First-principles data

| crystal | symmetry | case | functional | remark | mean electron mass [m_e] |
|---|---|---|---|---|---|
| ScSb$_3$Se$_4$Te$_2$ | - | atomically thin sheet, +3% uniaxial strain in its plane, at right angles to a shortest lattice vector | LDA | - | 0.19 |
| C$_{10}$H$_8$Br$_2$Cl$_2$N$_2$Pd | P$\bar{1}$, No. 2 | at 0.5 GPa | r2SCAN+D3(BJ) | doubtful | 7.19 |
| LaCsS$_2$ | R$\bar{3}$m, No. 166 | - | LDA (VWN) | - | 0.58 |
| BaSrY2O5 | P-1 | P-1 order with 100% unlike pairs | r2SCAN | - | 0.74 |
| HfSiO4 | Cmmm | - | AM05 | - | 0.51 |
| iron trigallide | P4$_2$/mnm, No. 136 | +6.75% shear strain between [100] and [001] | r2SCAN | - | 0.99 |
| GaAl$_4$NP$_4$ | Imm2, No. 44 | -1% uniaxial strain along [001] | LDA | - | 0.20 |
| C$_4$H$_{10}$Br$_2$CuN$_{10}$ | P$\bar{1}$, No. 2 | at 2 GPa | HSEsol | doubtful | 5.86 |
| FeBaTeO$_6$ | P312, No. 149 | - | r2SCAN | doubtful | 3.35 |
| SnCl3Br | Pmn21 | at 1 GPa | TASK | - | 1.45 |
| Pb$_2$ZrBaO$_6$ | P4mm, No. 99 | - | PBEsol | - | 0.22 |
| CaRbSbI$_6$ | P312, No. 149 | - | LDA | doubtful: it relaxed to a cell whose proportions differ from the given one's by over 8% | 0.70 |
| Sn$_6$H$_{16}$O$_4$P$_2$ | P$\bar{1}$, No. 2 | +1.5% biaxial strain in the (100) plane, other dimensions held | r2SCAN | - | 0.60 |
| SbAs$_3$S$_4$Te$_2$ | Cm, No. 8 | on the lattice of SbGa3S4Te2 | PBEsol | - | 0.57 |
| C$_{28}$H$_{24}$N$_2$O$_4$S$_4$ | P$\bar{1}$, No. 2 | at 0.5 GPa | HSEsol | doubtful | 1.89 |
| Mg4SnSe5 | R-3m | - | r2SCAN | - | 0.29 |